DFT results

| crystal | case | theory | remark | standard Gibbs energy difference (products − reactants) at 25 °C [kJ mol⁻¹] |
|---|---|---|---|---|
| aqueous conversion of [WO(OH)5]²⁻ (octahedral, doublet) to [WO2(OH)3]²⁻ (trigonal bipyramidal, doublet) | atom balance closed with H2O(liq) | PBE0-D3(BJ)/SMD//B3LYP-D4 with no outer waters | not checked against measurements | 8.3 |
| aqueous conversion of [SnF(OH)(H2O)2] (seesaw, singlet) to [SnF(OH)(H2O)] (trigonal pyramidal, singlet) | atom balance closed with H2O(liq) | LC-ωPBE-D3(BJ)/SMD//B3LYP-D4 with no outer waters | not checked against measurements | -9.7 |
| aqueous conversion of [Fe(NH3)2(OH)(H2O)2]⁺ (trigonal bipyramidal, quintet) to [Fe(NH3)2(OH)(H2O)]⁺ (tetrahedral, quintet) | atom balance closed with H2O(liq) | LC-ωPBE-D3(BJ)/SMD//B3LYP-D4 with no outer waters | not checked against measurements | -0.5 |
| the aqueous conversion of [Cd(NO3)(OH)(H2O)4] (distorted octahedral, singlet, ligand bound by 1 O) to [Cd(NO3)(OH)(H2O)3] (octahedral, singlet, ligand bound by 2 O) | balanced by liquid water; ligand, in any protonation state: nitrate | LC-ωPBE-D3(BJ)/SMD//B3LYP-D4 with no outer waters | not checked against measurements | -20.3 |
| aqueous conversion of [Ge(C3H4O3)(OH)2(H2O)] (trigonal bipyramidal, singlet, ligand bound by 1 alcohol O and 1 carboxyl O) to [Ge(C3H5O3)(OH)3] (tetrahedral, singlet, ligand bound by 1 alcohol O, protonated at carboxyl O) | balanced by liquid water; ligand, in any protonation state: L-lactate | PBE0-D3(BJ)/SMD//B3LYP-D4 with no outer waters | not checked against measurements | 7.0 |
| aqueous conversion of [SbCl3(H2O)] (seesaw, singlet) to [SbCl3] (trigonal pyramidal, singlet) | atom balance closed with H2O(liq) | PBE0-D3(BJ)/SMD//B3LYP-D4 with no outer waters | not checked against measurements | -2.3 |
| aqueous conversion of [Sb(OH)(H2O)4]²⁺ (distorted square pyramidal, singlet) to [Sb(OH)(H2O)3]²⁺ (seesaw, singlet) | atom balance closed with H2O(liq) | LC-ωPBE-D3(BJ)/SMD//B3LYP-D4 with no outer waters | not checked against measurements | 4.4 |
| aqueous conversion of [MoO2(PO4)(OH)(H2O)]²⁻ (distorted octahedral, singlet, ligand bound by 2 phosphoryl O) to [MoO3(HPO4)]²⁻ (tetrahedral, singlet, ligand bound by 1 phosphoryl O, protonated at phosphoryl O) | balanced by liquid water; ligand, in any protonation state: phosphate | ωB97M-V/SMD//B3LYP-D4 with no outer waters | not checked against measurements | -14.4 |
| aqueous conversion of [CdF(OH)(H2O)3] (distorted trigonal bipyramidal, singlet) to [CdF(OH)(H2O)2] (tetrahedral, singlet) | atom balance closed with H2O(liq) | PBE0-D3(BJ)/SMD//B3LYP-D4 with no outer waters | not checked against measurements; a structure keeps a stray imaginary mode | -3.0 |
| aqueous conversion of [Co(C6H5O2)(H2O)4]⁺ (octahedral, quartet, ligand bound by 1 phenolic O and 1 phenolic OH, protonated at coordinated phenolic O) to [Co(C6H5O2)(H2O)3]⁺ (trigonal bipyramidal, quartet, ligand bound by 1 phenolic O and 1 phenolic OH, protonated at coordinated phenolic O) | balanced by liquid water; ligand, in any protonation state: catecholate | PBE0-D3(BJ)/SMD//B3LYP-D4 with no outer waters | not checked against measurements | 3.2 |
| the aqueous conversion of [Ce(OH)3(H2O)4]⁺ (pentagonal bipyramidal, singlet) to [CeO(OH)(H2O)4]⁺ (octahedral, singlet) | balanced by liquid water | LC-ωPBE-D3(BJ)/SMD//B3LYP-D4 with no outer waters | not checked against measurements | -26.5 |
| aqueous conversion of C6H6O7²⁻ (singlet, closed by a hydrogen bond from an acidic OH to another of its oxygens, protonated at alcohol O and carboxyl O) to C6H6O7²⁻ (singlet, protonated at alcohol O and carboxyl O) | ligand, in any protonation state: citrate | ωB97M-V/SMD//B3LYP-D4 with 12 explicit outer waters and a learned potential's vibrations | not checked against measurements; unsure by about 10 kJ/mol | 7.0 |
| aqueous conversion of [InCl4(H2O)2]⁻ (distorted octahedral, singlet) to [InCl4]⁻ (tetrahedral, singlet) | atom balance closed with H2O(liq) | PBE0-D3(BJ)/SMD//B3LYP-D4 with no outer waters | not checked against measurements | -23.5 |
| aqueous conversion of [Sc(HO2)3(H2O)3] (distorted dodecahedral, singlet, ligand bound by 3 O and 2 OH, protonated at O and coordinated O ×2) to [Sc(HO2)3(H2O)2] (pentagonal bipyramidal, singlet, ligand bound by 3 O and 2 OH, protonated at O and coordinated O ×2) | balanced by liquid water; ligand, in any protonation state: peroxide | LC-ωPBE-D3(BJ)/SMD//B3LYP-D4 with no outer waters | not checked against measurements | -7.4 |
| aqueous conversion of [In(C6H5O7)(OH)(H2O)2]⁻ (distorted octahedral, singlet, ligand bound by 1 alcohol OH and 2 carboxyl O, protonated at coordinated alcohol O) to [In(C6H5O7)(OH)(H2O)]⁻ (trigonal bipyramidal, singlet, ligand bound by 1 alcohol O and 2 carboxyl O, protonated at carboxyl O) | balanced by liquid water; ligand, in any protonation state: citrate | LC-ωPBE-D3(BJ)/SMD//B3LYP-D4 with no outer waters | not checked against measurements | 10.9 |
| aqueous conversion of [Ru(HO2)(H2O)5]³⁺ (octahedral, triplet, ligand bound by 1 O, protonated at O) to [Ru(HO2)(H2O)5]³⁺ (octahedral, singlet, ligand bound by 1 O, protonated at O) | ligand, in any protonation state: peroxide | PBE0-D3(BJ)/SMD//B3LYP-D4 with no outer waters | not checked against measurements; a structure keeps a stray imaginary mode; a ligand is largely a radical, so the oxidation state is only formal | 23.9 |
| aqueous conversion of [Hf(NH2O)(OH)(H2O)5]²⁺ (distorted dodecahedral, singlet, ligand bound by 1 O on N and 1 amine N) to [Hf(NH2OH)(OH)2(H2O)3]²⁺ (octahedral, singlet, ligand bound by 1 O on N, protonated at amine N) | balanced by liquid water; ligand, in any protonation state: hydroxylamine | LC-ωPBE-D3(BJ)/SMD//B3LYP-D4 with no outer waters | not checked against measurements | -10.5 |
| the aqueous conversion of [NbO(C2H6O7P2)(OH)(H2O)2] (distorted octahedral, singlet, ligand bound by 2 phosphoryl O, protonated at alcohol O and phosphoryl O ×2) to [Nb(C2H6O7P2)(OH)3(H2O)] (octahedral, singlet, ligand bound by 2 phosphoryl O, protonated at alcohol O and phosphoryl O ×2) | balanced by liquid water; ligand, in any protonation state: 1-hydroxyethane-1,1-diphosphonate | ωB97M-V/SMD//B3LYP-D4 with no outer waters | not checked against measurements | 12.4 |
| aqueous conversion of [Zn(C3H6NO2)(H2O)4]⁺ (octahedral, singlet, ligand bound by 1 amine N and 1 carboxyl O) to [Zn(C3H6NO2)(H2O)3]⁺ (trigonal bipyramidal, singlet, ligand bound by 1 amine N and 1 carboxyl O) | balanced by liquid water; ligand, in any protonation state: L-alaninate | ωB97M-V/SMD//B3LYP-D4 with no outer waters | not checked against measurements | 5.6 |
| aqueous conversion of [Sn(C2H3N3)(H2O)3]²⁺ (distorted seesaw, singlet, ligand bound by 1 ring N, protonated at ring N) to [Sn(C2H3N3)(H2O)4]²⁺ (square pyramidal, singlet, ligand bound by 1 ring N, protonated at ring N) | balanced by liquid water; ligand, in any protonation state: 1,2,4-triazole | PBE0-D3(BJ)/SMD//B3LYP-D4 with no outer waters | not checked against measurements | 5.1 |
| aqueous conversion of [Co(SO4)2(H2O)4]²⁻ (octahedral, quartet, ligand bound by 2 sulfuryl O) to [Co(SO4)2(H2O)3]²⁻ (octahedral, quartet, ligand bound by 3 sulfuryl O) | balanced by liquid water; ligand, in any protonation state: sulfate | LC-ωPBE-D3(BJ)/SMD//B3LYP-D4 with no outer waters | not checked against measurements | -0.5 |
| the aqueous conversion of [Cu(C2O4)(H2O)4] (octahedral, doublet, ligand bound by 2 carboxyl O) to [Cu(C2O4)(H2O)3] (square pyramidal, doublet, ligand bound by 2 carboxyl O) | balanced by liquid water; ligand, in any protonation state: oxalate | ωB97M-V/SMD//B3LYP-D4 with no outer waters | not checked against measurements | -3.3 |
| aqueous conversion of [Ba(NO3)(H2O)8]⁺ (distorted capped square antiprismatic, singlet, ligand bound by 1 O) to [Ba(NO3)(H2O)7]⁺ (capped square antiprismatic, singlet, ligand bound by 2 O) | balanced by liquid water; ligand, in any protonation state: nitrate | PBE0-D3(BJ)/SMD//B3LYP-D4 with no outer waters | not checked against measurements | -18.7 |
| aqueous conversion of [Cu(C6H5O2)(H2O)3]⁺ (square pyramidal, doublet, ligand bound by 1 phenolic O and 1 phenolic OH, protonated at coordinated phenolic O) to [Cu(C6H5O2)(H2O)4]⁺ (square pyramidal, doublet, ligand bound by 1 phenolic O, protonated at phenolic O) | balanced by liquid water; ligand, in any protonation state: catecholate | ωB97M-V/SMD//B3LYP-D4 with no outer waters | not checked against measurements | 7.5 |
| aqueous conversion of [TiO(C2H6O7P2)(H2O)3] (distorted octahedral, singlet, ligand bound by 2 phosphoryl O, protonated at alcohol O and phosphoryl O ×2) to [Ti(C2H6O7P2)(OH)2(H2O)] (octahedral, singlet, ligand bound by 1 alcohol OH and 2 phosphoryl O, protonated at coordinated alcohol O and phosphoryl O ×2) | balanced by liquid water; ligand, in any protonation state: 1-hydroxyethane-1,1-diphosphonate | r²SCAN-D4/SMD//B3LYP-D4 with no outer waters | not checked against measurements | 0.6 |
| aqueous conversion of [Hf(C6H5O7)(OH)2(H2O)2]⁻ (capped octahedral, singlet, ligand bound by 1 alcohol O and 2 carboxyl O, protonated at carboxyl O) to [Hf(C6H5O7)(OH)2(H2O)]⁻ (octahedral, singlet, ligand bound by 1 alcohol OH and 2 carboxyl O, protonated at coordinated alcohol O) | balanced by liquid water; ligand, in any protonation state: citrate | r²SCAN-D4/SMD//B3LYP-D4 with no outer waters | not checked against measurements | -1.4 |
| aqueous conversion of [Cu(SO4)(H2O)5] (octahedral, doublet, ligand bound by 1 sulfuryl O) to [Cu(SO4)(H2O)4] (square pyramidal, doublet, ligand bound by 1 sulfuryl O) | balanced by liquid water; ligand, in any protonation state: sulfate | ωB97M-V/SMD//B3LYP-D4 with no outer waters | not checked against measurements | -3.0 |
| aqueous conversion of C4H5O4⁻ (singlet, protonated at carboxyl O) to C4H5O4⁻ (singlet, closed by a hydrogen bond from an acidic OH to another of its oxygens, protonated at carboxyl O) | ligand, in any protonation state: succinate | LC-ωPBE-D3(BJ)/SMD//B3LYP-D4 with no outer waters | not checked against measurements | -21.0 |
| aqueous conversion of [CoF4(H2O)2]⁻ (octahedral, singlet) to [CoF4(H2O)]⁻ (trigonal bipyramidal, quintet) | atom balance closed with H2O(liq) | r²SCAN-D4/SMD//B3LYP-D4 with no outer waters | not checked against measurements | -18.1 |
| aqueous conversion of [PbCl4(H2O)]²⁻ (roughly square pyramidal, singlet) to [PbCl4]²⁻ (seesaw, singlet) | atom balance closed with H2O(liq) | r²SCAN-D4/SMD//B3LYP-D4 with no outer waters | not checked against measurements | -20.9 |
| aqueous conversion of [MoO2(C4H5O6)(OH)(H2O)] (distorted octahedral, singlet, ligand bound by 1 alcohol OH and 1 carboxyl O, protonated at alcohol O, carboxyl O and coordinated alcohol O) to [MoO2(C4H5O6)(OH)(H2O)] (octahedral, singlet, ligand bound by 1 alcohol O and 1 carboxyl O, protonated at alcohol O and carboxyl O ×2) | ligand, in any protonation state: L-tartrate | ωB97M-V/SMD//B3LYP-D4 with no outer waters | not checked against measurements | 13.2 |
| aqueous conversion of [Zn(C2H7O7P2)(H2O)4]⁺ (octahedral, singlet, ligand bound by 2 phosphoryl O, protonated at alcohol O and phosphoryl O ×3) to [Zn(C2H7O7P2)(H2O)4]⁺ (octahedral, singlet, ligand bound by 1 alcohol OH and 1 phosphoryl O, protonated at coordinated alcohol O and phosphoryl O ×3) | ligand, in any protonation state: 1-hydroxyethane-1,1-diphosphonate | LC-ωPBE-D3(BJ)/SMD//B3LYP-D4 with no outer waters | not checked against measurements | -2.3 |